Task: estimate the r2SCAN result for TaFeSb [Pnma].
Answer: density ρ 11.68 g/cm3, energy above the convex hull of competing phases 347 meV per atom, cohesive energy per atom 4.90 eV per atom and DOS(EF) 0.48 per eV per atom